{"compound": "monoclinic Cu₂SiS₃", "space_group": "Cc", "method": "PBE", "magnetization M [Bohr magnetons per atom]": 0.00}
{"compound": "tetragonal LiPF₆", "space_group": "P4₂nm", "method": "r²SCAN", "magnetization M [Bohr magnetons per atom]": 0.00}
{"compound": "tetragonal ZrNi₄C₂", "space_group": "P4₂/mnm", "method": "r²SCAN", "magnetization M [Bohr magnetons per atom]": 0.00}
{"compound": "orthorhombic CsCrBr₃", "space_group": "Cmcm", "method": "r²SCAN+rVV10", "magnetization M [Bohr magnetons per atom]": 0.00}